First-principles data

Formula  Symmetry  Case  Functional  Remark  Surface energy [J/m2]
LiSrZnF6  No. 149  (11-20) facet, 7.7 Å thick  DFT (LDA)  doubtful: it includes the strain energy of another functional's geometry  0.66
BaFeSi3  I4mm  (100) surface, 10.6 Å film  DFT-PBEsol  -  0.92